crystal & symmetry & case & method & result \\
\hline
LiTiIrSi & F-43m & temperature: 900, bands: hse06, carriers: holes, doping: 19 & AMSET without the carriers' screening of phonons (r2SCAN's bands fitted to HSE06's, with spin-orbit coupling) & Seebeck coefficient with 10¹⁹ holes per cm³ at 900 K by AMSET 624 μV/K; peak power factor with holes at 900 K by AMSET 78.7 μW/(cm K²); peak power factor with holes at 900 K by AMSET along the best axis 78.7 μW/(cm K²); ratio of the best axis's peak power factor with holes at 900 K by AMSET to the worst axis's at that doping 1.0; peak figure of merit with holes at 900 K for an assumed lattice 2.42 \\
trigonal Y$_{3}$AgCuAuTe$_{6}$ & P3 & temperature: 900, bands: hse06, carriers: holes, doping: 19 & AMSET without the carriers' screening of phonons (r2SCAN's bands fitted to HSE06's, with spin-orbit coupling) & Seebeck coefficient with 10¹⁹ holes per cm³ at 900 K by AMSET 391 μV/K; peak power factor with holes at 900 K by AMSET 14.1 μW/(cm K²); peak power factor with holes at 900 K by AMSET along the best axis 14.3 μW/(cm K²); ratio of the best axis's peak power factor with holes at 900 K by AMSET to the worst axis's at that doping 1.1; peak figure of merit with holes at 900 K for an assumed lattice 0.76 \\
Ca6CBi2 & Fm-3m & temperature: 900, bands: hse06, carriers: holes, doping: 19 & AMSET without the carriers' screening of phonons (r2SCAN's bands fitted to HSE06's, with spin-orbit coupling) & Seebeck coefficient with 10¹⁹ holes per cm³ at 900 K by AMSET 44 μV/K; peak power factor with holes at 900 K by AMSET 9.5 μW/(cm K²); peak power factor with holes at 900 K by AMSET along the best axis 9.5 μW/(cm K²); ratio of the best axis's peak power factor with holes at 900 K by AMSET to the worst axis's at that doping 1.0; peak figure of merit with holes at 900 K for an assumed lattice 0.75 \\
trigonal SiC & P$\bar{3}$m1 & temperature: 900, bands: hse06, carriers: holes, doping: 19 & AMSET without the carriers' screening of phonons (r2SCAN's bands fitted to HSE06's, with spin-orbit coupling) & Seebeck coefficient with 10¹⁹ holes per cm³ at 900 K by AMSET 440 μV/K; peak power factor with holes at 900 K by AMSET 12.3 μW/(cm K²); peak power factor with holes at 900 K by AMSET along the best axis 18.2 μW/(cm K²); ratio of the best axis's peak power factor with holes at 900 K by AMSET to the worst axis's at that doping 27.7; peak figure of merit with holes at 900 K for an assumed lattice 0.78 \\
orthorhombic BaSnS$_{3}$ & Pnma & temperature: 900, bands: hse06, carriers: holes, doping: 19 & AMSET without the carriers' screening of phonons (r2SCAN's bands fitted to HSE06's, with spin-orbit coupling) & Seebeck coefficient with 10¹⁹ holes per cm³ at 900 K by AMSET 525 μV/K; peak power factor with holes at 900 K by AMSET 4.4 μW/(cm K²); peak power factor with holes at 900 K by AMSET along the best axis 8.5 μW/(cm K²); ratio of the best axis's peak power factor with holes at 900 K by AMSET to the worst axis's at that doping 13.2; peak figure of merit with holes at 900 K for an assumed lattice 0.34 \\
La3Cu3Bi4 & I-43d & temperature: 900, bands: hse06, carriers: holes, doping: 19 & AMSET without the carriers' screening of phonons (r2SCAN's bands fitted to HSE06's, with spin-orbit coupling) & Seebeck coefficient with 10¹⁹ holes per cm³ at 900 K by AMSET 7 μV/K; peak power factor with holes at 900 K by AMSET 91.9 μW/(cm K²); peak power factor with holes at 900 K by AMSET along the best axis 91.9 μW/(cm K²); ratio of the best axis's peak power factor with holes at 900 K by AMSET to the worst axis's at that doping 1.0; peak figure of merit with holes at 900 K for an assumed lattice 1.66 \\
orthorhombic La$_{3}$AlTe$_{6}$ & Cmc2$_{1}$ & temperature: 900, bands: hse06, carriers: holes, doping: 19 & AMSET without the carriers' screening of phonons (r2SCAN's bands fitted to HSE06's, with spin-orbit coupling) & Seebeck coefficient with 10¹⁹ holes per cm³ at 900 K by AMSET 475 μV/K; peak power factor with holes at 900 K by AMSET 3.3 μW/(cm K²); peak power factor with holes at 900 K by AMSET along the best axis 3.7 μW/(cm K²); ratio of the best axis's peak power factor with holes at 900 K by AMSET to the worst axis's at that doping 1.3; peak figure of merit with holes at 900 K for an assumed lattice 0.27 \\
rhombohedral Bi$_{2}$SeS$_{2}$ & R$\bar{3}$m & temperature: 900, bands: hse06, carriers: holes, doping: 19 & AMSET without the carriers' screening of phonons (r2SCAN's bands fitted to HSE06's, with spin-orbit coupling) & Seebeck coefficient with 10¹⁹ holes per cm³ at 900 K by AMSET 376 μV/K \\
cubic ThCoBi & F$\bar{4}$3m & temperature: 900, bands: hse06, carriers: holes, doping: 19 & AMSET without the carriers' screening of phonons (r2SCAN's bands fitted to HSE06's, with spin-orbit coupling) & Seebeck coefficient with 10¹⁹ holes per cm³ at 900 K by AMSET 540 μV/K; peak power factor with holes at 900 K by AMSET 70.6 μW/(cm K²); peak power factor with holes at 900 K by AMSET along the best axis 70.6 μW/(cm K²); ratio of the best axis's peak power factor with holes at 900 K by AMSET to the worst axis's at that doping 1.0; peak figure of merit with holes at 900 K for an assumed lattice 2.31 \\
Cu2HfSe3 & C2/m & temperature: 900, bands: hse06, carriers: holes, doping: 19 & AMSET without the carriers' screening of phonons (r2SCAN's bands fitted to HSE06's, with spin-orbit coupling) & Seebeck coefficient with 10¹⁹ holes per cm³ at 900 K by AMSET 492 μV/K; peak power factor with holes at 900 K by AMSET 18.9 μW/(cm K²); peak power factor with holes at 900 K by AMSET along the best axis 39.5 μW/(cm K²); ratio of the best axis's peak power factor with holes at 900 K by AMSET to the worst axis's at that doping 5.0; peak figure of merit with holes at 900 K for an assumed lattice 0.78 \\
Tl2ZnSiTe4 & I-42m & temperature: 900, bands: hse06, carriers: holes, doping: 19 & AMSET without the carriers' screening of phonons (r2SCAN's bands fitted to HSE06's, with spin-orbit coupling) & Seebeck coefficient with 10¹⁹ holes per cm³ at 900 K by AMSET 449 μV/K; peak power factor with holes at 900 K by AMSET 5.4 μW/(cm K²); peak power factor with holes at 900 K by AMSET along the best axis 10.3 μW/(cm K²); ratio of the best axis's peak power factor with holes at 900 K by AMSET to the worst axis's at that doping 3.0; peak figure of merit with holes at 900 K for an assumed lattice 0.38 \\
Na5SrNbP4 & Cmc21 & temperature: 900, bands: hse06, carriers: holes, doping: 19 & AMSET without the carriers' screening of phonons (r2SCAN's bands fitted to HSE06's, with spin-orbit coupling) & Seebeck coefficient with 10¹⁹ holes per cm³ at 900 K by AMSET 613 μV/K; peak power factor with holes at 900 K by AMSET 1.9 μW/(cm K²); peak power factor with holes at 900 K by AMSET along the best axis 3.6 μW/(cm K²); ratio of the best axis's peak power factor with holes at 900 K by AMSET to the worst axis's at that doping 6.5; peak figure of merit with holes at 900 K for an assumed lattice 0.16 \\
Ag2CdGeS4 & P-42m & temperature: 900, bands: hse06, carriers: holes, doping: 19 & AMSET without the carriers' screening of phonons (r2SCAN's bands fitted to HSE06's, with spin-orbit coupling) & Seebeck coefficient with 10¹⁹ holes per cm³ at 900 K by AMSET 494 μV/K; peak power factor with holes at 900 K by AMSET 6.2 μW/(cm K²); peak power factor with holes at 900 K by AMSET along the best axis 6.6 μW/(cm K²); ratio of the best axis's peak power factor with holes at 900 K by AMSET to the worst axis's at that doping 1.2; peak figure of merit with holes at 900 K for an assumed lattice 0.41 \\
orthorhombic CdSbAs & I2$_{1}$2$_{1}$2$_{1}$ & temperature: 900, bands: hse06, carriers: holes, doping: 19 & AMSET without the carriers' screening of phonons (r2SCAN's bands fitted to HSE06's, with spin-orbit coupling) & Seebeck coefficient with 10¹⁹ holes per cm³ at 900 K by AMSET 306 μV/K; peak power factor with holes at 900 K by AMSET 19.4 μW/(cm K²); peak power factor with holes at 900 K by AMSET along the best axis 24.0 μW/(cm K²); ratio of the best axis's peak power factor with holes at 900 K by AMSET to the worst axis's at that doping 1.7; peak figure of merit with holes at 900 K for an assumed lattice 0.80 \\